DFT results

| compound | symmetry | theory | result |
|---|---|---|---|
| Ca2Pd4GaSn3 | P-4m2 | r2SCAN | colour CIELAB (L*) 87; colour CIELAB (a*) -3; colour CIELAB (b*) 17; colour CIELAB (C*) 18 |
| SrCoF5 | C2/c | HSE06 | sizes of the largest moments within atomic spheres (Co) 3.16 μB; sizes of the largest moments within atomic spheres (F) 0.15 μB |